First-principles data

The point defect N_P in VY2PO8 [I-4m2, no. 119] (1 in 4) was studied in DFT (r2SCAN), where its cell length a equals 7.029 Å, its lattice parameter c equals 6.104 Å, its mean distance between the dopant and its 4 nearest neighbours equals 1.388 Å and its lattice volume change on a per-atom basis equals -0.815 %.

Within DFT (LDA), Pb substituting for Au (site 4 of 4) in Ba2Au5As3 [C222] (1 in 15) is found to have a DOS near E_F (about ±0.4 eV) of 0.387 states/eV per atom.

The point defect Mn_Ta in Ta2Ba4O9 [P63/m, no. 176] (1 in 4) was studied in PBEsol+SOC, where its net spin magnetization integrated over the cell equals 2 Bohr magnetons, its max. atomic spin moment m_s equals 1.799 Bohr magnetons and its maximum absolute m_orb over all atomic sites equals 0.027 Bohr magnetons.

Within DFT (r2SCAN), the point defect I_Cl in WLuO4Cl [P-1, no. 2] (1 in 4) (remark: doubtful: it includes the strain energy of another functional's geometry) is found to have a ΔE_sub of 1.28 eV.